DFT results

| compound | symmetry | functional | calculated band gap E_g [eV] |
|---|---|---|---|
| Al₃SbAs₂ | Imm2 | HSE06 | 1.62 |